First-principles data

With HSE, we obtain for the Si_Hf-W_Hf complex in monoclinic HfO₂ in P2₁/c, monoclinic (charge -1, spin 1/2, about C1 symmetry, nucleus: O with 1 W at 2.06 Å and 2 Hf at 2.09 to 2.14 Å, 2.06 Å from the atom with the most spin) (remark: may be spin-contaminated) a ¹⁷O HFC principal value A_ii (lowest in magnitude) of 42.3 MHz, a principal component of A(¹⁷O) with the second-largest magnitude of 46.8 MHz, a principal component of A(¹⁷O) with the largest absolute value of 64.3 MHz and a core contribution to the ¹⁷O Fermi contact term of 1.41 MHz.
With HSE, we obtain for Mg on Al's site next to Y on Al's site in alpha-Al2O3 in R-3c (charge +1, spin 1, about C1 symmetry, nucleus: O with 3 Al at 1.88 to 2.13 Å, with the most spin) a ¹⁷O HFC principal value A_ii (lowest in magnitude) of 31.3 MHz, a principal component of A(¹⁷O) with the second-largest magnitude of 31.7 MHz, a principal component of A(¹⁷O) with the largest absolute value of -140 MHz and a core contribution to the ¹⁷O Fermi contact term of 48.1 MHz.